baddeleyite-type hafnium(IV) oxide, nitrogen-niobium pair (Nᵢ–Nb(Hf)), charge +1, spin 1/2, about C1 symmetry, nucleus: Nb with 7 O at 1.98 to 2.29 Å and 1 N at 2.09 Å, part of the defect, 2.09 Å from the atom with the most spin; DD-PBE0 on HSE06 geometries (remark: transition-metal guests' couplings missed their lab check; this charge is never the stable one); ⁹³Nb isotropic hyperfine coupling constant -25.5 MHz; dipolar ⁹³Nb hyperfine coupling T (A∥ = A_iso + 2T) 2.35 MHz
monoclinic ZrO2 (P21/c), Nb on Zr's site next to interstitial H, charge -1, spin 1/2, about C1 symmetry, nucleus: Nb with 1 H at 1.77 Å and 7 O at 2.08 to 2.34 Å, part of the defect and with the most spin; DD-PBE0 on HSE06 geometries (remark: transition-metal guests' couplings missed their lab check; much of the isotropic part may be the PAW potential's error; the PAW potential put a test molecule's isotropic part far off; the orbital term is left out, and may be large); ⁹³Nb isotropic hyperfine coupling constant -291 MHz